## gaseous Ti(OiPr)⁺, triplet, cation of: isopropoxotitanium
PBE0-D3(BJ)//ωB97X-D3(BJ) results
remark: the singlet is spin-contaminated, so the true gap is probably about twice this
electronic energy of the singlet relative to the triplet: 0.43 eV

## NbPSe (Immm), r2SCAN structure, axes a < b < c
DFT-HSE06 results
ballistic conductance per area (across the (001) plane): 0.157 ×10¹⁵ S/m²
ballistic conductance per area (across the (100) plane): 0.269 ×10¹⁵ S/m²
ballistic conductance per area (across the (010) plane): 0.284 ×10¹⁵ S/m²
ballistic conductance per area (across the (110) plane): 0.286 ×10¹⁵ S/m²
ballistic conductance per area (across the (101) plane): 0.262 ×10¹⁵ S/m²
ballistic conductance per area (across the (011) plane): 0.272 ×10¹⁵ S/m²

## pre-reaction adduct for gas-phase formation of Si(OCH3)2(CH2CH2CH3)(OSiH2OSiH2OH) and CH3OH from Si(OCH3)3(CH2CH2CH3) and HOSiH2OSiH2OH, singlet; path: proton relay through the neighboring OH; second reactant: a molecular model of a pair of neighbouring silanols; surface modeled: silica
ωB97X-D3(BJ) results
Si-O distance (bond that the reaction forms): 3.99 Å
Si-O Mayer bond order (bond that the reaction forms): 0.00
H-O distance (shorter bond that the reaction forms): 1.80 Å
H-O Mayer bond order (shorter bond that the reaction forms): 0.04
H-O distance (longer bond that the reaction forms): 4.05 Å
H-O Mayer bond order (longer bond that the reaction forms): 0.00

## the gas-phase ligand exchange TiBr4 + SiH2Cl2 → TiHBr3 + SiHBrCl2
transition-state theory with Eckart tunneling on PW6B95-D3(BJ)//ωB97X-D3(BJ) results
remark: not checked against measurements; part of the path wasn't followed, so the barrier may be higher
log10 of the rate constant in cm³ molecule⁻¹ s⁻¹ (100 °C, high-pressure limit): -29.0
log10 of the rate constant in cm³ molecule⁻¹ s⁻¹ (200 °C, high-pressure limit): -25.9
log10 of the rate constant in cm³ molecule⁻¹ s⁻¹ (300 °C, high-pressure limit): -24.0
log10 of the rate constant in cm³ molecule⁻¹ s⁻¹ (400 °C, high-pressure limit): -22.5

## Li–Si pair (neutral atoms, isolated), lowest-lying state found, measured from the free-atom dissociation limit
scalar-relativistic ωB97M-V results
remark: not checked against measurements
interaction energy (0.25 Å apart): 697.2 eV
interaction energy (0.3 Å apart): 500.2 eV
interaction energy (0.35 Å apart): 370.6 eV
interaction energy (0.4 Å apart): 276.4 eV
interaction energy (0.45 Å apart): 207.0 eV
interaction energy (0.5 Å apart): 155.9 eV

## a-InGaZnO (In:Ga:Zn = 5:1:3), O atom (bonded to 2 In and 2 Zn; 3.80 Å from the defect) at interstitial H (charge -1; as a hydroxyl; nearest metals Zn at 2.5 Å, Zn at 2.6 Å, Zn at 2.6 Å, In at 2.9 Å and In at 2.9 Å)
DFT-r2SCAN results
remark: such values missed their lab check; a learned potential made the glass; metals trap two of the electrons, and in HSE06 such forms are almost never as stable as charge +1; includes a lasting rearrangement of the glass
quadrupole coupling C_Q of ¹⁷O: 3.00 MHz
field-gradient asymmetry η: 0.79

## OH overlayer on Ni(111), surface cell area 0.85 nm²
optB88-vdW//rev-vdW-DF2 results
remark: not checked against measurements; the surface itself rearranges
mean formation energy per adsorbate (11.8 per nm², against H2O(g) and H2(g)): -0.12 eV

## amorphous In-Ga-Zn oxide (In:Ga:Zn = 3:1:2), O atom (neighbours Ga at 1.85 Å (which has 5 O), Zn at 1.97 Å (4 O), Zn at 2.02 Å (4 O), In at 2.25 Å (4 O); 2.87 Å from the defect) at an O vacancy (charge 0; the missing O was bonded to 2 In and 1 Ga; nearest metals In at 1.5 Å, In at 1.6 Å, Ga at 2.9 Å, Ga at 3.1 Å and In at 3.4 Å), 1 eV broadening, energy scale calibrated to ZnO's measured peak
r2SCAN with a full core hole results
remark: such values missed their lab check; a learned potential made the glass; it may ionize in a larger cell; includes a lasting rearrangement of the glass
onset of the O K-edge absorption (where the cross-section reaches 0.25 Mb): 531.93 eV
centroid of the O K-edge absorption (over 528 to 548 eV): 539.02 eV
peak energy of the O K-edge absorption (1st of 3 peaks): 535.4 eV
peak energy of the O K-edge absorption (2nd of 3 peaks): 540.3 eV
peak energy of the O K-edge absorption (3rd of 3 peaks): 543.3 eV

## gas-phase reaction HCl + SiF(OSiH3)3 → HF + SiCl(OSiH3)3, second reactant: a molecular model of a fluoride; surface modeled: silica
transition-state theory with Eckart tunneling on ωB97M-V//ωB97X-D3(BJ) results
remark: not checked against measurements
log10 of the reaction probability per collision (100 °C, high-pressure limit): -27.0
log10 of the reaction probability per collision (200 °C, high-pressure limit): -22.2
log10 of the reaction probability per collision (300 °C, high-pressure limit): -19.1
log10 of the reaction probability per collision (400 °C, high-pressure limit): -16.8

## TaCl surface species on a TaSi2(10-12) slab with silicon termination
rev-vdW-DF2 results
shortest bond from adsorbate Ta to surface Si: 2.55 Å
shortest bond from adsorbate Ta to surface Ta: 3.15 Å
Ta-Cl bond length within the adsorbate: 2.30 Å

## amorphous Si3N4 surface with 4.3 NH2 nm⁻² and 4.3 NH nm⁻², Mo(CO)6 adsorbed on a full inhibitor layer of HCOOH (bound by HCOOH + NH2* → CHO2* + NH3; 4.3 per nm²), less one molecule per cell,, 1.16 nm² supercell
transition-state theory on rev-vdW-DF2//r2SCAN+rVV10 results
remark: not checked against measurements; one patch of a glass that a learned potential made; the slab has a lower form; with estimated vibrations
Arrhenius activation energy of molecular desorption (250 °C): 0.43 eV
log10 of the rate constant of molecular desorption in s⁻¹ (150 °C): 11.3
log10 of the rate constant of molecular desorption in s⁻¹ (250 °C): 12.3
log10 of the rate constant of molecular desorption in s⁻¹ (350 °C): 12.9

## oxygen vacancy near the Al2O3/Ge(001) interface, depth 1.4 Å in a-Al2O3 from interface 1, top Ge(001) face/Al2O3, site bound to 1 Ge and 1 Al
DFT-HSE06 results
remark: one site in one model
net spin moment (charge state 0): 0.00 μB
shortest distance across the vacancy, Ge-Al (charge state 0): 4.76 Å

## OH-terminated 4H-SiC(0001) (one OH per surface Si atom)
r2SCAN on r2SCAN+rVV10 geometries results
remark: an idealized termination
electronic dielectric constant (in the middle of a thin slab, along its normal): 6.6

## bare Ge(100) p(2×2) surface with tilted dimers, Cl atom (bonded to Mo, and to Ge of the surface) of intact adsorbed MoO2Cl2, 0.78 nm⁻² coverage
r2SCAN ΔSCF on r2SCAN+rVV10 geometries results
remark: not checked against measurements
core-level Cl 2p3/2 binding-energy shift (relative to Cl bonded to Mo in gaseous MoO2Cl2): -2.71 eV
initial-state part of the Cl 2p3/2 shift (relative to Cl bonded to Mo in gaseous MoO2Cl2): -0.27 eV
final-state (screening) part of the Cl 2p3/2 shift (relative to Cl bonded to Mo in gaseous MoO2Cl2): -2.44 eV

## amorphous In-Zn oxide (In:Zn = 1:2), O atom (bonded to 4 Zn at 1.92 to 2.03 Å), defect-free, quenched sample 2
LAK on r2SCAN geometries results
remark: such values missed their lab check; a learned potential made the glass
quadrupole coupling C_Q of ¹⁷O: 1.33 MHz

## Cu(111) (clean surface), Cl atom (bonded to 3 Cu of the surface) of reacted Al2Cl6 (split into Al2Cl5 (on Cu) and Cl (on Cu)), 1.14 nm⁻² coverage
RPBE ΔSCF on r2SCAN+rVV10 geometries results
remark: not checked against measurements; other products may be lower
core-level Cl 2p3/2 binding-energy shift (relative to Cl bonded to 2 Al in gaseous Al2Cl6, after adding the adsorbate-free surface's work function): -4.45 eV

## p(2×1)-O/Mo(110) (0.5 ML, threefold hollow), F atom (bonded to B; one of 2 alike) of intact adsorbed BF3, 0.89 nm⁻² coverage
RPBE ΔSCF on r2SCAN+rVV10 geometries results
remark: its lab check passed, but had no case like this
core-level F 1s binding energy (from the Fermi level, calibrated to one measured line): 685.74 eV

## bare Ru(0001) slab, reaction [C4H9S]* + HfCl4 → Cl* + [C4H9S]HfCl3 at a full inhibitor layer of butanethiol (bound by BuSH → C4H9S* + ½ H2; 5.7 per nm²), less one molecule per cell,, 1.57 nm² supercell
optB88-vdW//r2SCAN+rVV10 results
remark: not checked against measurements; the separated products may be too high
reaction energy (from the separated reactants to the separated products): 0.95 eV

## reaction SiC* → C* + Si* on Al-terminated θ-CuAl2(001)
r2SCAN+rVV10//rev-vdW-DF2 results
remark: not checked against measurements
reaction energy (each species adsorbed separately): -0.43 eV

## gaseous MoCl3(OtBu)⁻, quartet, anion of: (tert-butoxo)trichloromolybdenum
ωB97M-V//ωB97X-D3(BJ) results
remark: the doublet is spin-contaminated, so the true gap may differ much
electronic energy of the doublet relative to the quartet: 0.45 eV

## C dangling bond (backed by three Si, a C adatom over a second-layer C) near the interface of SiO2 on the polar faces of 4H-SiC (model 2), 0.4 Å into the a-SiO2 from interface 1, (0001) Si face of 4H-SiC in contact with SiO2
DFT-HSE06 results
remark: one site in one model; this method missed its lab check
transition level above valence band of 4H-SiC (+1/0): 2.53 eV
transition level below conduction band of 4H-SiC (+1/0): 0.61 eV
transition level above valence band of amorphous SiO2 (+1/0): 4.79 eV
transition level below conduction band of amorphous SiO2 (+1/0): 2.69 eV

## surface reaction SiCl3N(CH3)2_ads → N(CH3)2_ads + SiCl3_ads on Mo5Si3(110), Si termination
r2SCAN+rVV10//rev-vdW-DF2 results
remark: not checked against measurements
reaction energy (each species adsorbed separately): -1.23 eV

## gas-phase dissociative electron attachment e⁻ + Te(SiMe3)Cl → Te(SiMe3) + Cl⁻
CCSD(T)//ωB97X-D3(BJ) results
remark: not checked against measurements
thermochemical threshold energy at 0 K: -0.96 eV

## nickel monosilicide (Pnma), Ni_Si–V_Si defect complex
r2SCAN + transition-state theory with r2SCAN vibrations results
remark: this method missed its lab check on diffusion in compounds; its lowest form is Ni vacancy plus 2 × Ni on Si's site; a lower path may exist; uses lower magnetic states in which it wasn't relaxed
log10 of the defect's own diffusion coefficient in cm²/s at 300 °C (along a): -14.8

## a-Al2O3 (7.2 OH/nm²), reaction [C5H9O2]* + MoO2Cl2 → Cl* + [C5H9O2]MoO2Cl* at a full inhibitor layer of pivalic acid (bound by tBuCOOH + OH* → C5H9O2* + H2O; 3.6 per nm²), 1.11 nm² slab cell, gas phase at 10 Pa
transition-state theory on HSE06-D3(BJ)//r2SCAN+rVV10 results
remark: not checked against measurements; a higher saddle may lie on the way; an unconfirmed saddle; one patch of a glass that a learned potential made; the slab has a lower form; with estimated vibrations
Arrhenius activation energy of the reaction from the adsorbed state (400 °C): 2.27 eV
log10 of the rate constant of the reaction from the adsorbed state in s⁻¹ (400 °C): -4.6
log10 of the reverse rate constant in s⁻¹ (400 °C): 4.8
log10 of the forward rate per site in s⁻¹, ignoring the reverse reaction (400 °C): -15.1

## interstitial O in amorphous InGaZnO4, at a site where it rests at charge 0 as a peroxide ion, with O bonded to Ga at 1.94 Å, Ga at 2.32 Å, and O bonded to Ga at 1.89 Å, Zn at 2.27 Å, Zn at 2.36 Å
DD-PBE0 results
remark: a learned potential made the glass; not checked against measurements, and a related check on crystals missed; a single hole may be bound too weakly; one site in one model
transition level below conduction band (0/-1): 0.93 eV
transition level below conduction band (-1/-2): 2.11 eV
transition level above valence band (0/-1): 2.60 eV
transition level above valence band (-1/-2): 1.42 eV

## SiOCH, modeled as methylated amorphous SiO2 with 2.8 Si-CH3 and 1.4 OH per nm², tricarbonyl(1,3-cyclohexadiene)ruthenium adsorbed, 1.45 nm² supercell
ωB97M-V//r2SCAN+rVV10 results
remark: not checked against measurements; one patch of a glass that a learned potential made; the slab may have a lower form
molecular adsorption energy (negative if bound): -0.70 eV

## V_O–F complex near the a-SiO2/a-InGaZnO4 interface, model 2, d_int = 0.5 Å (in a-InGaZnO4, from interface #2)
DFT-HSE06 results
remark: one site in one model; shallow levels aren't counted
stable charge across the gap of amorphous InGaZnO4: 1 e

## w-AlN:Lu with Lu at 8.33% of cation sites, (0001) film, biaxial strain ε = +1%, one quasi-random cation arrangement in an Al44Lu4N48 cell
DFT-PBEsol results
remark: the same calculation in HSE06 missed its lab check
theoretical band gap (counting any defect levels): 3.62 eV

## product-side complex on the gas-phase silylation pathway from MoF5 + SiH4 to Mo(SiH3)F4 + HF, doublet state
ωB97X-D3(BJ) results
H-F distance (bond that the reaction forms): 0.94 Å
H-F Mayer bond order (bond that the reaction forms): 0.92

## platinum (Fm-3m), chlorine interstitial defect, most favorable site, Cl 4-fold coordinated to Pt, μ_Cl referenced to HCl consumed and H2 formed
DFT-r2SCAN results
remark: not checked against measurements; run without spin, though r2SCAN would give the crystal moments; the small cell strains the interstitial, raising its energy
solution energy (without zero-point energy): 6.23 eV
solution energy (with zero-point energy): 6.26 eV

## β-gallia, gallium monovacancy next to a silicon-for-gallium substitution, charge -1, spin 1/2, on the Ga site with 4 O at a mean 1.84 Å and the Ga site with 4 O at a mean 1.84 Å, about Cs symmetry, nucleus: Ga with 4 O at 1.83 to 1.87 Å, 4.14 Å from the atom with the most spin, mean of 2 alike
r2SCAN on HSE06 geometries results
remark: this charge is never the stable one
net spin on the atom (in its Voronoi cell): 0.000 electrons